With SevenNet-l3i5 (machine-learned potential), we obtain for orthorhombic Ba2TiSnO6 [#25] a mean atomic volume of 14.0 Å^3/atom.